r2SCAN with HSE06 band edges predicts that a Zn-on-Ga substitution in Ga<sub>3</sub>O<sub>7</sub>P (space group R3m, rhombohedral) (in the growth limit that most favours this defect) (remark: further charges may be stable) has an energy of formation for net charge 0 with the electron chemical potential at the VBM of 1.96 eV and an energy of formation for net charge -1 with the electron chemical potential at the VBM of 3.83 eV.